DFT results

| Crystal | Case | Method | Remark | Result |
|---|---|---|---|---|
| the reaction (CH3)2NNH2* → N(CH3)2* + NH2* on Ru(0001) precovered with 4.9 C2H5 per nm² | 1.02 nm² cell | harmonic transition-state theory on RPBE//rev-vdW-DF2 | the layer has a lower arrangement that the search missed; the barrier may be too high, as the path starts above the reactants' lowest state; the search may have missed a lower arrangement of the layer; may be too fast, as any rise to the separated fragments isn't counted; the reactant is unbound in this method, so this means little | log10 of the forward rate constant in s⁻¹ at 200 °C 0.7; log10 of the forward rate constant in s⁻¹ at 300 °C 2.7; log10 of the forward rate constant in s⁻¹ at 400 °C 4.1 |
| α-cristobalite SiO2(101) with a single-silanol density of 4.9 nm⁻² | reaction O-SiHCl2* + H2O2 → O-SiCl2(OH)* + H2O (oxidant's insertion; following O-H* + SiHCl3 → O-SiHCl2* + HCl; the grafted Si is bonded to one O of the surface), 1.63 nm² cell | RPBE//r2SCAN+rVV10 | not checked against measurements; a lower path may exist | ΔE‡ relative to the adsorbed reactants 0.98 eV; energy of the transition state with respect to the infinitely separated reactants 0.69 eV; back-reaction barrier from the surface-bound products 5.13 eV; overall barrier Eb (biggest climb from any state to a downstream state, up to and including desorption) 1.10 eV |